trigonal Ag-Cu compound AgCu2 (10-10) in P-3m1, #164, 7.0 Å film
functional: LDA
remark: doubtful: it includes the strain energy of another functional's geometry
surface energy per unit area: 1.50 J/m^2

cubic zirconium nitride (110), 8.1 Å film
functional: MACE-MPA-0 (machine-learned potential)
surface energy per unit area: 2.40 J/m^2

orthorhombic Ru-Ni compound Ru3Ni (110) in Pmmm, #47, 4.3 Å film
functional: PBE
remark: doubtful: it includes the strain energy of another functional's geometry
surface energy per unit area: 2.13 J/m^2

monoclinic Nb-W-Mo compound Nb2W2Mo (100) in C2/m, #12, 19.7 Å film
functional: PBE
surface energy per unit area: 3.33 J/m^2